{"compound": "TiPt14Cu", "space_group": "P4/mmm", "method": "r²SCAN", "unscreened Drude plasma frequency ħω_p [eV]": 4.75, "lowest principal unscreened plasma frequency [eV]": 4.25, "plasmonic quality factor −ε1/ε2 at 633 nm": 0.74, "solar absorptivity of the opaque material [%]": 25, "light transmittance τv of a 10 nm layer [%]": 15, "spectral width of the hyperbolic regime [eV]": 0.00}
{"compound": "SrCa2PdO5", "space_group": "Immm", "method": "r²SCAN", "C11 [GPa]": 326, "C12 [GPa]": 30.7, "C13 [GPa]": 55.0, "C22 [GPa]": 233, "C23 [GPa]": 82.6, "C33 [GPa]": 265}
{"compound": "AlSn4S6", "space_group": "Cc", "system": "119Sn Mössbauer spectrum", "method": "r²SCAN+rVV10", "site-averaged isomer shift δIS (CaSnO3 or SnO2 reference) [mm/s]": 3.19}
{"compound": "ordered RbI0.25Br0.75", "space_group": "Cmmm", "method": "r²SCAN+rVV10", "nearest-neighbour Rb–Br distance [Å]": 3.40, "nearest-neighbour Rb–I distance [Å]": 3.56}